1T-hafnium disulfide (P-3m1), interstitial Mo atom ($\mathrm{Mo_{i}}$) | DD-RSH-CAM (remark: this charge state isn't settled) | d$_{min}$(Mo–S), q = +3: 2.49 Å | d$_{min}$(Mo–S), q = +2: 2.51 Å | d$_{min}$(Mo–S), q = +1: 2.50 Å
zinc-blende CdS (F-43m), interstitial Mo | HSE06 | d$_{min}$(Mo–S), q = +4: 2.31 Å | d$_{min}$(Mo–S), q = +3: 2.63 Å | d$_{min}$(Mo–S), q = +2: 2.61 Å | d$_{min}$(Mo–S), q = +1: 2.49 Å